First-principles data

| Crystal | Space group | Method | Formation energy from the elements [eV per atom] |
|---|---|---|---|
| copper zinc silicon selenide | #121 | DFT (LDA) | -0.38 |